Simulation summary

[PET-OMat-S (machine-learned potential)] TaZr2SiC4 in #156, under 4.5 GPa: lowest optical phonon at the zone centre (negative if imaginary) = 71.20 cm⁻¹